Computed values

Sr5Zn4Ga (space group P4/mmm) | r²SCAN | intraband plasma frequency: 4.41 eV | root-mean-square Fermi velocity: 5.79 ×10⁵ m/s | product of electrical resistivity ρ and carrier mean free path λ: 16.5 ×10⁻¹⁶ Ω m² | smallest principal plasma frequency: 4.02 eV | largest principal plasma frequency: 4.60 eV | product of resistivity and electron mean free path along the most favourable axis: 14.4 ×10⁻¹⁶ Ω m²